DFT results

Calculations on substitutional Sn on an Ga site with added H near the amorphous SiO2/amorphous InGaZnO4 interface (within non-crystalline InGaZnO4, 6.3 Å from interface no. 1) with r2SCAN meta-GGA (remark: one site in one model; an unsure charge correction; not checked against measurements) yield a ΔE_pass relative to H2 molecules, EF at mid-gap of a-InGaZnO4 (negative = exothermic) of -1.46 eV.